Computed values

orthorhombic iron boride (Fe3B4) (Immm, no. 71), (112) face, no spin | r²SCAN | surface energy 1.84 J/m²
triclinic Cu2Se3SnTeZn (110) (P1, no. 1) | r²SCAN+rVV10 (remark: may be polar) | surface energy 0.53 J/m²
chalcopyrite CdP2Sn (101) (I-42d, no. 122) | r²SCAN+rVV10 | surface energy 0.82 J/m²
monoclinic Zn2InBi5 intermetallic (Cm, no. 8), (010) face | r²SCAN+rVV10 | surface energy 0.41 J/m²
tetragonal RhSb16Si7Zn8 (103) (I-4, no. 82) | GGA-PBEsol | surface energy 0.62 J/m²
trigonal barium tantalum oxide (BaTa2O6) (P-31m, no. 162), (10-11) face | r²SCAN | surface energy 0.70 J/m²
Bi7FeAl8(BO3)16 (C2), (110) surface | r²SCAN (remark: may be polar) | surface energy 0.93 J/m²
trigonal titanium niobium indium nitride (Ti3NbIn2N2) (P3m1, no. 156), (10-12) face | LDA | surface energy 2.06 J/m²
orthorhombic Se2TeZn3 (132) (Imm2, no. 44) | r²SCAN+rVV10 | surface energy 0.50 J/m²
cubic zirconium ruthenium antimonide (ZrRuSb) (F-43m, no. 216), (100) face | r²SCAN | surface energy 1.43 J/m²
rhombohedral Na2CuIn2 intermetallic (R-3m, no. 166), (01-18) face | r²SCAN | surface energy 0.33 J/m²
tetragonal AsFeNTh (101) (P4/nmm, no. 129) | r²SCAN | surface energy 1.19 J/m²
hexagonal BaGe3O4 (21-31) (P-62c, no. 190) | r²SCAN | surface energy 0.58 J/m²
orthorhombic lead hafnium oxide (PbHf2O5) (Cmmm, no. 65), (110) face | r²SCAN | surface energy 0.85 J/m²
Bi3CoNb12O36 (P1), (001) surface | r²SCAN | surface energy 0.78 J/m²
tetragonal Co4Ni5 intermetallic (I4/mmm, no. 139), (110) face | r²SCAN | surface energy 2.52 J/m²